layered LiCoO2 (R-3m, rhombohedral) by r²SCAN+rVV10 => net spin moment 0.00 μB/atom
CsTmS2 (P63/mmc, hexagonal) by DFT-r2SCAN (remark: 4f moments left out) => net spin moment 0.00 μB/atom